Calculated properties

crystal & symmetry & system & functional & remark & work function [eV] \\
\hline
IrRh2Al3 & P4/mmm & (110) surface, 8.4 Å film & DFT-PBEsol & - & 5.0 \\
W4Mo3 & C2/m & (001) surface, 5.2 Å film & DFT-PBEsol & - & 4.1 \\
intermetallic W₆Ag (101̄0) surface & R3̄ & 3.4 Å thick & DFT-PBEsol & - & 4.7 \\
intermetallic PtCu₂ & - & film, in (001) orientation,, thickness ≈ 11 Å, Ni substituted for the outermost Cu & DFT-HSE06 & doubtful & 5.4 \\
strontium gold antimonide Sr₂Au₂Sb & Immm & (100)-oriented surface, 11.4 Å thick & BLYP & - & 2.6 \\
intermetallic Sc₄PdNi₃ (101̄0) surface & R3̄m & 5.2 Å thick & DFT (LDA) & - & 2.9 \\
chromium iron silicide CrFeSi & F4̄3m & (110)-oriented surface, 16.8 Å thick & DFT (LDA) & - & 4.9 \\
Ca₃Cu₂O₄Br₂ & I4/mmm & two-dimensional structure, number of layers: 2 & r2SCAN+D3(BJ)-ATM & - & 5.7 \\
Ti₃NbC₂N₂ (112̄0) surface & R3m & 7.6 Å thick & DFT-r2SCAN & - & 3.4 \\
intermetallic Sr₅Ga₂ (001) surface & C2/c & 12.1 Å thick & DFT-r2SCAN & - & 2.8 \\
zirconium vanadium nitride Zr₂VN₂ & C2/m & (110)-oriented surface, 8.2 Å thick & BEEF-vdW & - & 3.1 \\
Y₂Cu₂GeSn (112̄0) surface & P3m1 & 6.5 Å thick & DFT-PBEsol & - & 4.0 \\
intermetallic Ta₂Rh₃ (010) surface & Fdd2 & 13.1 Å thick & r2SCAN+SOC & - & 4.5 \\
intermetallic Y₈Ag₂Ga (110) surface & C2/m & 9.8 Å thick & DFT-PBEsol & - & 3.0 \\
intermetallic Ti₂CuAl₄ (112̄0) surface & R3m & 7.0 Å thick & DFT-r2SCAN & - & 3.8 \\
lanthanum nickel gallium silicide La₂NiGaSi₂ & Imm2 & (100)-oriented surface, 6.2 Å thick & DFT-r2SCAN & - & 3.6 \\